First-principles data

We ran r2SCAN+rVV10 on polar orthorhombic (Pca21) ZrO2 with Sc on 12.5% of the cation sites and compensating vacancies on 3.12% of the O sites (clamped to the polar phase's (111) plane at 0% biaxial strain, in its own lowest orientation, one quasi-random Zr28Sc4O62 cell) (remark: the best-oriented polar phase is strongly distorted) and found that its mean Bader net atomic charge on scandium is 2.12 e, its mean Bader net atomic charge on zirconium is 2.68 e and its mean Bader net atomic charge on oxygen is -1.35 e.
When the reaction CrCl2* + F* + HCl(g) → CrCl3* + HF(g) at a top Cr atom (originally bonded to 5 F) on fivefold-coordinated site on CrF3(01-12) (1.27 nm² supercell) is calculated with r2SCAN+rVV10 (remark: not checked against measurements; a state may be metastable), the reaction energy of the ligand uptake step is 0.54 eV.
When an O atom (bonded to 2 Ga and 2 Zn; to 2 Ga and 1 Zn without the defect; 2.35 Å from the defect) at an O vacancy (charge 0; the missing O was bonded to 1 Ga and 3 Zn; nearest metals Zn at 1.6 Å, Ga at 1.6 Å, Zn at 2.4 Å, Zn at 2.4 Å and Ga at 3.2 Å) in amorphous GaZnO_x (Ga/Zn = 1/5) is calculated with LAK on r2SCAN geometries (remark: such values missed their lab check; a learned potential made the glass), the C_Q(¹⁷O) is -3.20 MHz.
When F on O's site next to Ga on Zr's site in monoclinic ZrO2 (P21/c) (in its lowest form at each charge) is calculated with r2SCAN (remark: not checked against measurements), the V_rel (q = -2, EF = VBM) is 14.3 Å^3, the relaxation volume ΔV_rel of the -2 charge state, Fermi energy at the conduction band edge is 14.0 Å^3, the dΔE_f/dε for (001) in-plane biaxial strain (positive in tension), q = -2, εF = 0 at the VBM is -181 meV/% and the dE_f/dε (uniaxial stress ∥ [100], tensile ε > 0, q = -2, EF = E_VBM) is -151 meV/%.
We ran RPBE//rev-vdW-DF2 on SiH3 adsorbed on Si-terminated NbSi2(10-12) precovered with 16.9 Nb per nm² (1.53 nm² cell) (remark: the same calculation in rev-vdW-DF2 missed its lab check on clean surfaces; the surface itself rearranges; the layer rearranges into a lower form than its reference; an adsorbed state may be short-lived; the layer is metastable) and found that its reaction energy of formation from gaseous SiH4 and gaseous H2 is -1.74 eV and its ΔE_ads relative to the clean surface (positive = weaker adsorption) is -1.34 eV.
When W_i in GaN (gallium(III) nitride) (charge +2, spin 1, about Cs symmetry, nucleus: W with 4 N at 1.96 to 2.54 Å and 1 Ga at 2.38 Å, part of the defect and with the most spin) is calculated with r2SCAN on HSE06 geometries, the Voronoi atomic spin population ρ is 1.427 electrons.
When an In atom (bonded to 6 O; 3.23 Å from the defect) at interstitial H (charge -1; as H on metal; nearest metals In at 1.9 Å, In at 2.0 Å, In at 2.6 Å, In at 3.2 Å and In at 3.5 Å) in amorphous In-Zn oxide (In:Zn = 1:1) is calculated with r2SCAN (remark: such values missed their lab check, which had only other elements; a learned potential made the glass; usually not the lowest form at this charge), the C_Q(¹¹⁵In) is 229 MHz and the asymmetry ηQ of the quadrupole coupling tensor is 0.31.
We ran TASK on r2SCAN geometries on F-43m AlAs with [S_As] = 1.4×10²¹ cm⁻³ (6.25% of As sites) (without spin-orbit coupling, periodic arrangement of neutral dopant atoms, undoped bulk r2SCAN cell dimensions) (remark: the same calculation in HSE06 missed its lab check) and found that its computed energy gap change of the dopant-free host with an equal number of excess electrons in a homogeneous neutralizing background is -0.101 eV, its m*_opt (undoped host + jellium, same electron concentration) is 0.408 m_0 and its bare plasma frequency ωp of the dopant-free host with equally many electrons in jellium is 2.15 eV.